DFT results

A nanosheet of vanadium diselenide [P3̄m1] (2 layers) was studied in vdW-DF-cx (remark: doubtful), where its magnetic moment equals 0.0 μB/atom.

The (112̄0) facet of CaFCl [P6₃/mmc] (3.9 Å film) was studied in DFT (r2SCAN), where its surface energy equals 0.4 J/m2.

Within DFT (PBE), the (0 1 0) facet of orthorhombic nickel germanide [Pnma] (3.4 Å film) is found to have a work function of 4.8 eV.

A Bi-on-Se substitution (site 2 of 2) in γ-gallium selenide (1 in 14) was studied in r²SCAN+D3(BJ), where its lattice constant a equals 3.806 Å, its lattice constant c equals 23.70 Å, its mean distance from the doped site to its 3 nearest neighbours equals 2.657 Å and its change in volume per atom equals 1.333 %.

Al₃PdNi₂Y₃ [P6̄] was studied in revPBE (remark: doubtful: it includes the strain energy of another functional's geometry), where its energy of mixing from YPdAl and YNiAl in the P-62m structure equals -7.919 meV/atom.

Within EAM (force field), NiCo₄Fe₃ [Amm2] is found to have a volume of 11 Å³/atom.

The (0 0 1) facet of MnP-type nickel monosilicide [Pnma] (8.4 Å film) was studied in DFT (PBE), where its surface energy equals 1.8 J/m2.

Within SevenNet-0 (machine-learned potential), a neutral N vacancy (next to 1 Si) in zinc silicon nitride [P3m1] (36-atom cell, from the pure elements) is found to have a formation energy of 1.8 eV.